Q: What does r2SCAN+U give for UNp$_{2}$O$_{6}$ [Immm]?
A: The mean Bader basin volume V$_{Bader}$ of U is 16.0 Å³, the mean Bader basin volume V$_{Bader}$ of Np is 15.6 Å³ and the mean Bader basin volume V$_{Bader}$ of O is 12.4 Å³.

Task: estimate the r2SCAN result for ZrCuGeP [P4/nmm].
Answer: enthalpy of formation -0.8 eV/atom

Q: What does r2SCAN give for FeNi$_{2}$B [Pnma]?
A: The electric field gradient V$_{zz}$ at B is -0.37 ×10²¹ V/m², the EFG asymmetry parameter η at the B site is 0.73, the B quadrupolar coupling magnitude is 0.362 MHz and the highest ν$_{NQR}$(B) is 0.196 MHz.

Task: estimate the r2SCAN+U result for perovskite erbium manganite.
Answer: electron effective mass along the b axis 0.77 m_e, effective electron mass in the c direction 2.9 m_e and electron effective mass along the a axis 3.6 m_e